Crystal  Symmetry  Functional  Remark  Magnetic moment [μB per atom]  measured
Cu8HfTi15O40  P1  r2SCAN  -  0.00  -
LuWO4  P2/c  r2SCAN  -  0.00  -
Cu2VO3(AsO4)  Cm  r2SCAN+U  -  0.00  -
BiAl2Se4  P4/nnc  r2SCAN+rVV10  -  0.00  -
ordered Cd0.5Zn0.5Te  C2/m  r2SCAN  -  0.00  -
Cs3Eu4CdMo8O32  P1  r2SCAN  the magnetic order is undecided  0.52  -
CdAlAsSe  R3m  LDA  -  0.00  -
ScTiN2  I4_1/amd  r2SCAN  -  0.00  -
HfSeI  P42/mmc  r2SCAN  -  0.00  -
SrAu2SnSe4  I222  HSE06+D3  -  0.00  -
barium metaplumbate  Pnma  r2SCAN+rVV10  -  0.00  -
YCo3Ga2  P6/mmm  r2SCAN  -  0.00  -
dysprosium chromate zircon  -  r2SCAN+U  4f moments left out  0.17  -
CuTi15S32  Cm  r2SCAN  the magnetic order is undecided  0.02  -
HfNbC  Imma  r2SCAN  -  0.00  -
ordered Mg0.5Cd0.5Br2  R-3m  HSE06  -  0.00  -
Bi3InTa4O16  P1  HSE06  -  0.00  -
NdAuSb2  P4/nmm  r2SCAN+rVV10  4f moments left out  0.00  -
KZnSb  P63/mmc  HSE06  -  0.00  -
Fe2MnSi  Fm-3m  r2SCAN  -  0.00  saturation moment per atom = 0.583 μB (L2_1)
CuSn2Sb3  Cc  r2SCAN+rVV10  -  0.00  -
Y3Zr2Sb3  P6_3/mcm  PBEsol  -  0.00  -
Nd2Zr2O7  Fd-3m  r2SCAN  4f moments left out  0.00  -
LaAgO2  R-3m  r2SCAN  -  0.00  -
ZrMnFe  Cmcm  r2SCAN  -  0.00  -
Ca8CrGe7O24  P-1  r2SCANh  the magnetic order is undecided  0.05  -
Zr4Au3  I4/mmm  r2SCAN  -  0.00  -
Ca4ZnO5  I4  r2SCAN  -  0.00  -
SrY2S4  Pnma  r2SCAN  -  0.00  -
LiCe3S6  Cmc2_1  r2SCAN+rVV10  the magnetic order is undecided  0.00  -
YPd4Si2  Pnma  r2SCAN  -  0.00  -
YMg2Ga4  Immm  r2SCAN  -  0.00  -